| formula | symmetry | system | functional | remark | result |
|---|---|---|---|---|---|
| reaction MoF5(g) + SiH3N(CH3)2(g) → Mo(N(CH3)2)F4(g) + SiH3F(g) (ligand exchange) | - | - | CCSD(T)//ωB97X-D3(BJ) | not checked against measurements | enthalpy change from reactants to products at 298 K -152.6 kJ mol⁻¹ |
| 4H-SiC | P63mc | Si on C's site next to Si on C's site, in its lowest form at each charge | r2SCAN meta-GGA | not checked against measurements | lowest eigenvalue of the elastic dipole tensor in charge state +1, with the Fermi level at the VBM (positive for lattice expansion) 29.0 eV; middle principal elastic dipole moment at charge +1, Fermi level at VBM (sign convention: positive expands the crystal) 46.8 eV; highest principal component of the elastic dipole tensor, P_max (charge state +1, Fermi level at the valence band maximum, positive for expansion of the host) 49.2 eV |
| gaseous SiBr(NMe2)3 | - | name: bromotris(dimethylamino)silane | binary-encounter-Bethe (BEB) theory on G0W0 levels//ωB97X-D3(BJ) | not checked against measurements | total electron-impact ionization cross section at 10 eV 0.621 Å²; total electron-impact ionization cross section at 12 eV 2.13 Å²; total electron-impact ionization cross section at 15 eV 5.51 Å²; total electron-impact ionization cross section at 20 eV 12.9 Å²; total electron-impact ionization cross section at 30 eV 23.5 Å²; total electron-impact ionization cross section at 50 eV 31.8 Å² |
| (101) surface of α-cristobalite SiO2 with a single-silanol density of 4.9 nm⁻² | - | C atom (in CH2Zn; bonded to 2 H and Zn) of the adsorbed product of the step O-ZnMe* + H → O-Zn(CH2)* + H2 (earlier: ZnMe2 binds at O-H and loses Me as CH4), coverage 0.61 per nm² | PBEsol ΔSCF on r²SCAN+rVV10 geometries | its lab check passed, but had no case like this; the product may have lower forms; less sure, as electrons probably drifted into a level that the hole pulls down; about the mean of a spin-split line | C 1s core-level binding energy (CLBE, from the surface's pre-adsorption vacuum level, aligned to one measured peak) 290.21 eV |
| In2O3(111) (bixbyite, Ia-3, clean surface) | - | etch step Br2(g) → Br (on 1 O) + Br (on 2 In) (Br2 breaking its Br-Br bond), 1.78 nm² cell | r²SCAN+rVV10 | charges from the smooth valence density | QTAIM charge of the reacting In atom in the transition state 1.86 e; QTAIM charge of the reacting O atom in the transition state -1.03 e |
| gaseous Ti(NMe2)2(OH)2 | - | name: bis(dimethylamido)dihydroxotitanium | G0W0@ωB97X-D3(BJ)//ωB97X-D3(BJ) | not checked against measurements | ionisation energy of occupied level 1, counted from the highest, degenerate levels grouped 8.3 eV; ionisation energy of occupied level 2, counted from the highest, degenerate levels grouped 8.5 eV; ionisation energy of occupied level 3, counted from the highest, degenerate levels grouped 10.9 eV; ionisation energy of occupied level 4, counted from the highest, degenerate levels grouped 11.1 eV; ionisation energy of occupied level 5, counted from the highest, degenerate levels grouped 11.2 eV; ionisation energy of occupied level 6, counted from the highest, degenerate levels grouped 11.7 eV |
| amorphous InZnO_x (In/Zn = 1/3) | - | metal atom (of those within 4 Å) whose 1s level changes most at interstitial H (charge +1) | LAK ΔSCF on r²SCAN geometries | not checked against measurements; a learned potential made the glass; some sites include a lasting rearrangement of the glass | site-to-site variation (1σ) in the In 3d core-level shift across the 6 sites where the atom in question is In 0.25 eV; site-to-site variation (1σ) in the Zn 2p core-level shift across the 25 sites where the atom in question is Zn 0.31 eV |
| InN (P63mc) at a doping level of 2.0×10²¹ cm⁻³ (6.25% substitution of N by O) | - | periodic array of neutral dopants, at the undoped r2SCAN lattice | r2SCAN meta-GGA | not checked against measurements | mean Δa/a0 (free cell) 0.215 %; lattice strain parallel to c on releasing the cell constraint 0.301 %; stress-free strain perpendicular to c 0.172 %; dopant-induced linear strain normalized to dopant density 1.07 Å³ |
| gaseous Sn(OH)3 | - | name: trihydroxotin | binary-encounter-Bethe (BEB) theory on G0W0 levels//ωB97X-D3(BJ) | not checked against measurements | position of the maximum in the electron ionisation cross-section 82 eV |
| ZrO2 on Al2O3 (both amorphous) | - | Zr atom (bonded to 6 O at 2.04 to 2.24 Å; 3.6 Å from the defect's centre; 3.6 Å into the amorphous ZrO2 from the interface) at an O vacancy (charge 0; 4.2 Å into the amorphous ZrO2 from the interface) in a stack | r²SCAN ΔSCF on HSE06 geometries | atoms' shifts narrowly missed their lab check; one small model of the interface; includes a wider rearrangement of the stack | EB(Zr 3d, with defect) − EB(Zr 3d, same atom without defect) -0.68 eV |
| interstitial O near the interface of Al2O3 on cation-terminated In0.5Ga0.5As(001) | - | 0.7 Å into the In0.5Ga0.5As from interface 2, the lower cation-terminated (001) face of In0.5Ga0.5As against Al2O3, bonded to 1 As + 1 In at charge +2, bonded to 1 Al + 1 Ga + 1 In at charge -2 | TASK | one site in one model; includes a wider rearrangement of the stack; the defect moves or rebonds away from this site; not converged with the cell's size; its depth differs with its charge; the same calculation in HSE06 missed its lab check | effective U for charge state 0 1.16 eV |
| GaN | - | V_{Ga}-Cd_{Ga} complex, net spin 2 μB at charge 0 and 3 μB at charge -1, in a metastable form at charge 0 | DD-r²SCAN | the same atoms are lower as another defect; may be a broken-symmetry spin state; the spin is unsure; such values missed their lab check | emission linewidth at 0 K for hole capture by the -1 charge state 0.40 eV |
| amorphous TiSi2O6 | - | reaction Ti-O + NH3 → Ti-NH2 + H-O of one molecule with one Ti-O bond, at one 1.93 Å bond picked as typical, with the attacked Ti bonded to 5 O, and the leaving O to 3 Ti at angles of 92° and 128° to the bond | r²SCAN on r²SCAN+rVV10 geometries | the same calculation in r2SCAN+rVV10 missed its lab check on reaction energies; a learned potential made the glass; other bonds change too; the search is unsure in glasses with a metal | energy change on reaction, starting from the free gas and the gas-free glass (negative when favoured) 0.56 eV |
| amorphous InZnO_x (In/Zn = 1/5) | - | Zn atom (bonded to 5 O; 3.43 Å from the defect) at interstitial H (charge -1; as a hydroxyl; nearest metals Zn at 2.4 Å, Zn at 2.6 Å, Zn at 2.7 Å, Zn at 2.9 Å and Zn at 3.0 Å) | HSE06 on r²SCAN geometries | such values missed their lab check; a learned potential made the glass; it may ionize in a larger cell; metals trap two of the electrons, and in HSE06 such forms are almost never as stable as charge +1 | ⁶⁷Zn quadrupole coupling constant (C_Q) 10.8 MHz |
| amorphous GaZnO_x (Ga/Zn = 1/2) | - | O atom (neighbours Ga at 1.80 Å (which has 4 O), Zn at 2.02 Å (4 O), Zn at 2.02 Å (5 O)), defect-free, quenched sample 2, 1 eV broadening, energy scale calibrated to ZnO's measured peak | r²SCAN with half a core hole | such values missed their lab check; a learned potential made the glass | O K-edge absorption onset at a cross section of 0.25 Mb 532.12 eV; O K-edge XAS centroid (528–548 eV) 538.68 eV; oxygen K-edge absorption peak energy (1st of 3 peaks) 534.2 eV; E_peak (O K-edge XAS, 2nd of 3 peaks) 537.2 eV; energy position of peak 3 of 3 in the O K-edge absorption spectrum 544.3 eV |
| a-In–Ga–Zn–O with cation ratio In:Ga:Zn = 3:1:2 | - | In atom (bonded to 5 O; 3.41 Å from the defect) at an O vacancy (charge +2; the missing O was bonded to 1 In, 1 Ga and 1 Zn; nearest metals Zn at 1.8 Å, Ga at 2.0 Å, In at 2.6 Å, In at 3.3 Å and In at 3.4 Å) | r2SCAN meta-GGA | such values missed their lab check, which had only other elements; a learned potential made the glass; the structure isn't a minimum in HSE06 | QCC C_Q for In-115 -163 MHz; quadrupolar asymmetry parameter ηQ 0.65 |
| a-In–Ga–Zn–O with cation ratio In:Ga:Zn = 2:1:1 | - | Ga atom (bonded to 4 O; 2.78 Å from the defect) at interstitial H (charge -1; as a hydroxyl; nearest metals Zn at 2.4 Å, Zn at 2.4 Å, Ga at 2.8 Å, In at 2.9 Å and Ga at 3.0 Å) | LAK on r²SCAN geometries | such values missed their lab check; a learned potential made the glass; it may ionize in a larger cell; metals trap two of the electrons, and in HSE06 such forms are almost never as stable as charge +1 | ⁷¹Ga quadrupolar coupling constant C_Q 23.5 MHz |
| hydroxylated anatase TiO2(001) surface (4.7 terminal OH/nm²) | - | surface Ti atom (bonded to 6 O; 1.5 Å below the adsorbate-free surface's top heavy atom) beside reacted NF3 (split into NO (with O from the slab, with no bond to the surface) and 3 × F (on Ti)), coverage 0.78 per nm² | PBEsol ΔSCF on r²SCAN+rVV10 geometries | its lab check passed, but had no case like this; the real surface's full reconstruction is left out; its calibration, in a metal, may not carry over; other products may be lower; less sure for a transition metal in a compound | Ti 2p3/2 core-level binding energy (CLBE, from the surface's pre-adsorption vacuum level, aligned to one measured peak) 463.00 eV |
| Sn-substituted Pca2₁ ZrO2, 6.25% of cation sites | - | (111) film at 0% biaxial strain, one quasi-random Zr30Sn2O64 cell, uniform polarization reversal with the polar and spacer layers swapping roles | r2SCAN meta-GGA | not checked against measurements | polarisation switching barrier 36.8 meV per formula unit; energy of the polarization-reversed state with respect to the starting state, for a fixed dopant arrangement 0.0 meV per formula unit; spontaneous polarization Ps (half the switched charge along c) 48.6 μC cm⁻² |
| hexagonal Al3Ir | #194 | freestanding 0.63-nm-diameter nanowire oriented along the [0001] direction, 16 atoms per repeat, as Al12Ir4, 300 K, current along the wire | RPBE on rescaled r²SCAN geometries | not checked against measurements; partly reconstructed from the ideal cut; gapped, so only thermal carriers conduct and the value is very unsure | ballistic conductance 1.04 G₀; ballistic conductance per unit cross-sectional area 0.249 ×10¹⁵ S/m²; bulk-normalized ballistic conductance per area 0.661; conductivity ratio σ/σ_bulk assuming equal, constant relaxation times 0.418 |
| gaseous SiCl3(OiPr) | - | name: trichloro(isopropoxy)silane | G0W0@ωB97X-D3(BJ)//ωB97X-D3(BJ) | - | ionisation energy of occupied level 13, counted from the highest, degenerate levels grouped 16.1 eV; ionisation energy of occupied level 14, counted from the highest, degenerate levels grouped 16.7 eV; ionisation energy of occupied level 15, counted from the highest, degenerate levels grouped 18.5 eV |
| Pt | Fm-3m | free-standing 1.13 nm thick (111) film, 5 atomic layers, with 7.5 O atoms/nm² adsorbed in an ordered layer on the top face, 300 K, current along [1-21] | r²SCAN on rescaled PBEsol geometries | not checked against measurements | Sharvin conductance per unit width 16.8 G₀/nm; ballistic conductance per unit cross-sectional area 1.14 ×10¹⁵ S/m²; bulk-normalized ballistic conductance per area 0.554; conductivity ratio σ/σ_bulk assuming equal, constant relaxation times 0.359; ballistic conductance ratio G/G_clean (same crystallographic direction) 0.646 |
| interstitial Si near the interface of SiO2 on Si(001) (model 3) | - | 0.2 Å into the amorphous SiO2 from interface 1, bonded to 2 O + 2 Si at charge +2, bonded to 1 O + 2 Si at charge 0 | HISS | one site in one model; one charge is only metastable; the defect moves or rebonds away from this site; its depth differs with its charge; the same calculation in HSE06 missed its lab check | ε(+2/+1) − E_VBM, Si -0.50 eV |
| Au(100) surface carrying 0.7 adsorbed iodine atoms per nm², with no termination before adsorption | - | 1.34 nm² cell | r²SCAN+rVV10 | this method missed its lab check on level shifts | work function (WF) 5.16 eV; shift in work function (ΔΦ) caused by the surface modification 0.04 eV |
| reaction of 1,3-cyclohexadiene (chd*) to cyclo[CH2CHCHCHCHCH]* + H* on CH2CHCHCH2-covered Mo(110) with 1.8 CH2CHCHCH2 per nm² | - | 1.12 nm² cell, chd: 1,3-cyclohexadiene | optB88-vdW//rev-vdW-DF2 | the same calculation in rev-vdW-DF2 missed its lab check on clean surfaces' barriers; the layer has a lower arrangement that the search missed; any barrier to entering the layer is left out | ETS relative to the gas-phase reactant -2.06 eV |
| Co diffusion along the coherent interface of Cu(111) with two sheets of h-BN | - | matched at 1:1 surface cells, rotated by 0°, BN strained by 0.7% and 0.7% | RPBE+D4 | the same calculation in r2SCAN missed its lab check; an idealized interface | substitutional Co energy relative to the most stable Co site there 0.00 eV; energy of the Co_Cu–V_Cu pair relative to the most stable Co state there 1.19 eV |
| extra La atom in densified amorphous SiO2 | - | mean over cells' lowest sites | r²SCAN+rVV10 on r²SCAN geometries | not checked against measurements; the glass is a bond-switching model | (+1/+3) level relative to the valence band maximum 2.63 eV; (0/+1) level relative to the valence band maximum 5.04 eV |
| N-decorated V_O near the interface between the (100) face of orthorhombic HfO2 and amorphous SiO2 | - | 0.7 Å into the orthorhombic HfO2 from interface 1 | HSE06 hybrid DFT | one site in one model | net magnetic moment (spin only) in charge state +2 1 Bohr magnetons; N–O bond length, the shortest bond of the N atom, in charge state +2 1.342 Å; IAO atomic charge of N for the defect in charge state +2 -0.32 e; largest atomic Hirshfeld spin population, on N, charge state +2 0.55 Bohr magnetons |
| a-In–Ga–Zn–O with cation ratio In:Ga:Zn = 1:2:1 | - | O atom (of a hydroxyl; neighbours Zn at 1.95 Å (which has 4 O), Zn at 1.95 Å (4 O), In at 2.64 Å (4 O); H at 0.979 Å; 0.98 Å from the defect) at interstitial H (charge -1; as a hydroxyl; nearest metals Zn at 2.3 Å, Zn at 2.4 Å, Ga at 2.6 Å, Zn at 2.8 Å and Ga at 3.1 Å) | HSE06 on r²SCAN geometries | such values missed their lab check; a learned potential made the glass; metals trap two of the electrons, and in HSE06 such forms are almost never as stable as charge +1; the sign means little, as η is near 1 | ¹⁷O quadrupole coupling constant (C_Q) 6.06 MHz; quadrupolar asymmetry parameter ηQ 0.79 |
| pseudomorphic Al0.25Ga0.75N on GaN(0001) | - | Al atom (bonded to 3 N at 1.87 to 1.90 Å; 1.9 Å from the defect's centre; 6.2 Å into the Al0.25Ga0.75N from the interface at the N face (000-1) of GaN) at an N vacancy (charge 0; spin moment 1 μB; 6.1 Å into the Al0.25Ga0.75N from the interface at the Ga face (0001) of GaN) in a stack | PBEsol ΔSCF on HSE06 geometries | atoms' shifts narrowly missed their lab check; one small model of the interface; the alloy is an ordered stand-in; the mean of any spin-split line; includes a move of the unpaired electrons, which photoemission may not show; the frozen core made Al's shifts 12% off in test molecules | EB(Al 2p, with defect) − EB(Al 2p, same atom without defect) 0.04 eV |
| a shorted capacitor of polar (Pca21) Hf0.5Zr0.5O2 (001) between Ti-ended TiN(111) electrodes | - | 8 cation planes thick, ordered alloy, rock-salt TiN strained to fit the film, abrupt single-domain model, polarization counted from cubic fluorite, with W in place of the metal of the electrode's first plane at its top interface, polarized away from the top interface | r²SCAN+rVV10 | not checked against measurements; the film became distorted at an interface | out-of-plane polarization at the film center normalized to the bulk value 83 % |
| dissociation step O2(a) → 2 O(a) over Ru(0001) with an adlayer of 5.9 CH3 per nm² | - | 1.02 nm² cell | harmonic transition-state theory on RPBE//rev-vdW-DF2 | an adsorbed state may be short-lived | log₁₀ of the forward rate constant kf (s⁻¹) at 200 °C 12.5; log₁₀ of the forward rate constant kf (s⁻¹) at 300 °C 12.6; log₁₀ of the forward rate constant kf (s⁻¹) at 400 °C 12.6 |